Calculated properties

| formula | space group | method | theoretical density [g cm⁻³] | energy relative to competing phases [meV per atom] | cohesive energy per atom [eV atom⁻¹] | DOS at E_F [per eV per atom] |
|---|---|---|---|---|---|---|
| triclinic Ta2MnMgSe6 | P1 | r2SCAN+rVV10 | 6.93 | 41 | 4.82 | 0.33 |